Calculated properties

Crystal & Symmetry & System & Method & Remark & Result \\
\hline
model structure 2 for Si3N4 capped with SiO2 & - & N atom (bonded to 3 Si at 1.70 to 1.78 Å; 2.5 Å from the defect's centre; 6.6 Å into the amorphous Si3N4 from the interface) at an N dangling bond (backed by two Si) (charge 0; spin moment 1 μB; 5.1 Å into the amorphous Si3N4 from the interface) in a stack & HSE06 ΔSCF & atoms' shifts narrowly missed their lab check; one small model of the interface; the mean of any spin-split line & N 1s chemical shift relative to the same atom in the absence of the defect -0.02 eV \\
EtCpH adsorbed on α-cristobalite SiO2(101) with 4.9 single silanols per nm² & - & coverage 0.61 per nm², intact & rev-vdW-DF2//r2SCAN+rVV10 & the same calculation in r2SCAN+rVV10 missed its lab check & adsorption energy, negative when adsorption is favourable -0.66 eV \\
(111) face of platinum with one boron atom incorporated substitutionally in its first atomic layer & - & off-site relaxation of B & RPBE on rescaled rev-vdW-DF2 geometries & the same calculation in rev-vdW-DF2 missed its lab check on pure metals & ΔE_sub (B from BH3(g) − 3/2 H2(g), Pt to Pt(s)) -0.97 eV; segregation energy E_seg with respect to the same type of site at a depth of 4.6 Å (negative if this site is favoured) 0.03 eV \\
amorphous indium gallium zinc oxide with an atomic ratio of In:Ga:Zn = 1:3:2 & - & Ga atom (bonded to 4 O; 2.43 Å from the defect) at interstitial H (charge -1; as H on metal; nearest metals Zn at 1.6 Å, In at 2.1 Å, Ga at 2.4 Å, Ga at 3.1 Å and Ga at 3.2 Å) & DFT (r2SCAN) & not checked against measurements; a learned potential made the glass; usually not the lowest form at this charge; includes a lasting rearrangement of the glass; without the cell's charged background, about 0.2 eV higher per unit of positive charge; with the core hole its sign may differ & initial-state Ga 1s binding energy relative to the average for gallium in the defect-free film -0.11 eV; ΔEB(Ga 1s, initial state) with respect to the same site in the defect-free cell -0.14 eV \\
gas-phase dissociation Ti(NEtMe)2⁺ (rearranged) → Ti(NEtMe) + NEtMe⁺ (rearranged) & - & - & ωB97M-V//ωB97X-D3(BJ) & not checked against measurements; a ground state's spin is unsure & dissociation energy at 0 K 3.46 eV \\
one Ir atom on free-standing monolayer 1T-TiS2 with two S vacancies, one in each face and as close as they can be & - & - & r2SCAN+rVV10 & not checked against measurements; the empty opening is metastable; assumes that the spin changes freely & barrier to cross the sheet from its landing position 0.96 eV; energy barrier for passing through the monolayer from its lowest-energy site 1.12 eV \\
RuCp2 adsorbed on Ge(100)-(2×1), with one OH and one H on each dimer, and every OH on the same side of the row & - & undissociated, 0.78 molecules/nm² & r2SCAN+rVV10 & - & Q_Bader(adsorbate), net 0.05 e; adsorption-induced change in vacuum level, ΔE_vac -0.30 eV \\
bare Ru(0001) & - & tetrakis(dimethylamido)hafnium adsorbed on a full inhibitor layer of pyridine (bound by pyridine → pyridine*; 2.5 per nm²), 1.57 nm² cell & transition-state theory on rev-vdW-DF2//r2SCAN+rVV10 & not checked against measurements; with estimated vibrations & activation energy of non-dissociative desorption at 250 °C (Arrhenius) 0.66 eV; log10[k_des,mol (s⁻¹)] at 150 °C 11.2; log10[k_des,mol (s⁻¹)] at 250 °C 12.8 \\
arsenic triselenide & C2/m & B_As, at the 4i position with 6 Se nearest neighbours at 2.69 Å on average & hybrid DFT (HSE06) & a charge may not be stable; this method missed its lab check & (0/2-) defect level above the top of the valence band 0.83 eV; (0/2-) defect level below the bottom of the conduction band 0.19 eV \\
polar o-Hf0.5Zr0.5O2 with 3.12% of the cations replaced by Mg and 1.56% of the O sites left vacant as compensation & - & zero stress, single Zr16Hf15MgO63 SQS, single domain, axis 1 ∥ long axis, axis 3 ∥ P (fluorite reference) & DFT (PBEsol) & not checked against measurements & stress-form piezoelectric constant (e33) -1.27 C m⁻²; stress-form piezoelectric constant (e31) -1.36 C m⁻²; stress-form piezoelectric constant (e32) -1.52 C m⁻²; stress-form piezoelectric constant (e15) -0.22 C m⁻²; stress-form piezoelectric constant (e24) 0.71 C m⁻² \\
tetragonal (P42/nmc) HfO2 with Ce on 12.5% of the cation sites & - & clamped to the polar phase's (111) plane at -2% biaxial strain, in its own lowest orientation, one quasi-random Hf28Ce4O64 cell & HSE06 on r2SCAN+rVV10 geometries & not checked against measurements; the tetragonal cell is distorted, and is tetragonal only on average & calculated band gap (counting any defect levels) 3.98 eV \\
SrTiO3 crystallized in a perovskite lattice & - & (111) film at +1% biaxial strain, space group Cc, pseudocubic axes a ≤ b ≤ c, single domain at 0 K and fixed strain & r2SCAN+rVV10 with its own Born charges and ε∞ & this method missed its lab check; a very soft mode makes the permittivity uncertain normal to the film; functionals disagree over twofold along one direction; functionals disagree on how polar it is; the cell is polar, so this may be a frozen ferroelectric's response; omits the quantum motion that keeps real SrTiO3 non-polar & static κ along the a axis 168; static dielectric tensor component εbb 355; total (ionic + electronic) dielectric constant in the c direction 290 \\